* rhombohedral YSc₂AlN₄ [R3̄m], neutral Sc_Y, vs. pure elements, 32 atoms/cell: LDA (remark: doubtful: it includes the strain energy of another functional's geometry) energy of formation -0.49 eV
* trigonal Hf₃ZrS₆Se₂ [P3m1], neutral Vac_S (site 5 of 6), vs. pure elements, 36 atoms/cell: SevenNet-0+D3(BJ) (machine-learned potential) energy of formation 3.55 eV
* monoclinic InGa₇P₅As₃ [Pm], neutral As_P (site 3 of 5), vs. pure elements, 32 atoms/cell: r2SCAN energy of formation 0.10 eV
* NbCoTe2 [P3m1], neutral Te vacancy (4-fold site), 36-atom cell, from the pure elements: rVV10 energy of formation 2.37 eV
* monoclinic CdZn₅SSe₅ [Cm], neutral Vac_Se (site 2 of 5), vs. pure elements, 36 atoms/cell: HSE06 energy of formation 3.19 eV
* orthorhombic K₇NbAs₄ [Pmn2₁], neutral Vac_K (9-fold site), vs. pure elements, 24 atoms/cell: PBEsol energy of formation 1.01 eV
* monoclinic TaTe₃ [P2₁/m], neutral Vac_Ta (site 1 of 2), 32-site supercell, μ_Ta at the Ta-rich limit: r²SCAN+D3(BJ) energy of formation 2.66 eV
* orthorhombic Nb₁₃Au₃ [Pmmm], neutral Vac_Au (site 1 of 2), 32-site supercell, μ_Nb at the Nb-rich limit: PBEsol energy of formation 3.36 eV
* monoclinic NbW₃S₃Se₅ [Pm], neutral Nbᵢ, vs. pure elements, 24 atoms/cell: optB88-vdW (remark: doubtful: it includes the strain energy of another functional's geometry) energy of formation 1.41 eV
* cubic Hf₃ZrC₄ [Pm3̄m], neutral Vac_Zr, vs. pure elements, 32 atoms/cell: r²SCAN+SOC (remark: doubtful: the cell's symmetry or starting geometry may have kept it from a lower structure) energy of formation 9.34 eV
* tetragonal Ti₄FeZn [P4/mmm], neutral Vac_Ti (13-fold site), vs. pure elements, 24 atoms/cell: TM (remark: doubtful: it includes the strain energy of another functional's geometry) energy of formation 3.93 eV
* monoclinic ZrNb₄CrC₆ [P2/m], neutral Vac_Nb (site 2 of 2), vs. pure elements, 24 atoms/cell: HSE06 (remark: not the ground state; doubtful: it includes the strain energy of another functional's geometry) energy of formation 7.08 eV